Computed values

| Crystal | Symmetry | System | Functional | Average volume per atom [Å³/atom] |
|---|---|---|---|---|
| tetragonal Ba<sub>2</sub>LuWO<sub>6</sub> | No. 123 | P4/mmm atomic arrangement with 33% mixed pairs | r²SCAN | 14.7 |
| trigonal BaMnOsO<sub>6</sub> | No. 149 | - | SevenNet-0 (machine-learned potential) | 15.2 |
| SnTiF6 | Fm-3m | - | r²SCAN | 19.4 |
| rhombohedral MnPd<sub>2</sub>Al<sub>4</sub> | No. 166 | magnetic moments reversed on every other (10-11) plane | GGA-PBEsol | 14.8 |
| rhombohedral MgBe<sub>2</sub>Zn<sub>2</sub>S<sub>5</sub> | No. 160 | under biaxial strain of -1% in the (10-10) plane | SevenNet-l3i5 (machine-learned potential) | 18.2 |
| tetragonal K<sub>2</sub>CaBr<sub>4</sub> | No. 139 | - | TPSS | 39.1 |
| trigonal TiVMoN<sub>3</sub> | No. 156 | - | LDA | 9.0 |
| MgPb2SSe2 | Cmc21 | - | GGA-PBEsol | 26.4 |